SCAN+rVV10 predicts that tetragonal BaCa$_3$Pd(100) in I4mm (11.4 Å film) has a work function of 2.65 eV.
HSE predicts that orthorhombic TiIr(010) in Cmcm (8.2 Å film) has a work function of 4.50 eV.
MACE-MPA-0 (machine-learned potential) gives the (010) surface of Pd6ZnIn5 in C2/m (6.8 Å film) a surface energy of 0.65 J/m².
HSE predicts that orthorhombic Ca$_2$AgSi$_3$ in Fmmm has an electronic density of states near the Fermi level (within about 0.4 eV) of 0.144 states/eV per atom.
HSE gives trigonal InGa$_3$P$_3$Sb(11$\bar{2}$0) in P3m1 (4.0 Å film) a conduction band minimum below the vacuum level of 3.50 eV.
r²SCAN predicts that rhombohedral TlIn$_2$WO$_3$F$_3$ in R3 has an average volume per atom of 17.8 Å³ per atom.
vdW-DF predicts that FeGeO3 clinopyroxene in C2/c has a net magnetic moment μ of 0.80 Bohr magnetons per atom.
r²SCAN predicts that neutral interstitial hydrogen in trigonal Sc$_2$Se in P$\bar{3}$m1 (27-atom cell) has a maximum displacement of a host atom from its unrelaxed position of 0.038 angstrom.
r²SCAN gives the (0001) surface of D019 WIr3 in P63/mmc (6.6 Å film) an average nearest-neighbor distance of 2.649 angstrom, a height difference between the highest and lowest nuclei in the film of 4.314 angstrom and a shortest interatomic distance d$_{min}$ of 2.647 angstrom.
GGA-PBEsol gives a neutral gallium vacancy (site 2 of 2) in delta-Ga$_2$O$_3$ (40-atom cell) a computed largest eigenvalue gap in the neighborhood of the Fermi level of 2.506 eV and a computed energy separation between the highest filled and lowest empty states of 0.000 eV. Measurements on undoped Ga2O3 (β, C2/m) find a band gap of 4.7 eV.
HSE gives a molybdenum-for-magnesium substitution in antifluorite Mg$_2$Ge (1 in 32) a computed energy separation between the highest filled and lowest empty states of 0.000 eV, a total spin magnetic moment of the cell of 4 μB and a highest spin magnetic moment among all atomic sites of 2.744 μB.
r²SCAN predicts that a neutral nitrogen vacancy (site 3 of 4) in monoclinic Hf$_3$Si$_3$N$_8$ in C2 (28-atom cell, from the pure elements) (remark: doubtful) has an E$_{form}$ of 3.69 eV.
HSE predicts that orthorhombic BaSi(010) in Pnma (4.1 Å film) (remark: doubtful: it includes the strain energy of another functional's geometry) has a surface energy of 0.54 J/m².
HSE gives tetragonal CdCN$_2$(110) in I$\bar{4}$2d (3.4 Å film) an ionization energy of 6.12 eV.
GGA-PBEsol gives rhombohedral BaLaAsSe in R3m a bulk modulus of 52 GPa.
GAM gives a magnesium-for-copper substitution in trigonal Sr$_3$Cu$_2$Zn$_2$Sb$_4$ in P$\bar{3}$m1 (1 in 8) a computed energy separation between the highest filled and lowest empty states of 0.000 eV.